PBEsol + dilute-defect thermodynamics run on TiAl₂ in No. 65, vacancy on the Ti sublattice (V_Ti), with lattice parameters ordered a < b (remark: the same calculation in r2SCAN missed its lab check on diffusion in compounds) finished: effective defect formation energy E_f,eff from the local Arrhenius slope of concentration at 300 °C, stoichiometric compound = 1.42 eV, effective formation energy at 300 °C with 0.2 at.% excess Al = 0.68 eV, effective formation energy at 300 °C with 0.2 at.% excess Ti = 2.17 eV
r2SCAN-D4//ωB97X-D3(BJ) run on homogeneous gas-phase protolytic reaction between Ni(CH₂CHCH₂)₂ and HCl producing Ni(CH₂CHCH₂)Cl and CH₃CHCH₂ (remark: the same calculation in ωB97M-V missed its lab check on transition metals' reaction enthalpies) finished: enthalpy change from reactants to products at 298 K = -10.5 kJ mol⁻¹